With r²SCAN+rVV10, we obtain for the (11-20) 180° domain wall in wurtzite GaN (IDB in the armchair configuration) (remark: this method missed its lab check) a normal expansion at the domain wall, δ<sub>⊥</sub> of 6 pm.